Calculated properties

When the aqueous conversion of [Hf(C2H5O2)(OH)3(H2O)] (distorted octahedral, singlet, ligand bound by 1 alcohol O and 1 alcohol OH, protonated at coordinated alcohol O) to [Hf(C2H5O2)(OH)3(H2O)2] (octahedral, singlet, ligand bound by 1 alcohol O, protonated at alcohol O) (balanced by liquid water; ligand, in any protonation state: ethylene glycol) is calculated with ωB97M-V/SMD//B3LYP-D4 with no outer waters (remark: not checked against measurements), the ΔG°(25 °C) is 8.1 kJ/mol. We ran HSE06 on r²SCAN geometries on 4H-SiC (P63mc) doped with boron to 1.3×10²¹ cm⁻³ (2.78% of the carbon sites) (neutral dopant in a periodic supercell, quasi-cubic site with 4 Si neighbors, undoped r2SCAN lattice parameters, 3m site symmetry, without SOC) (remark: not checked against measurements) and found that its computed energy gap of the pure host crystal is 3.137 eV.